DFT results

SevenNet-l3i5 (machine-learned potential) run on BaSrZrTiO6 (F-43m) (remark: doubtful: the cell and its end members may not have kept one structure) finished: energy of mixing from BaSrTi2O6 and BaSrZr2O6 in the R3m structure = 0.447 meV/atom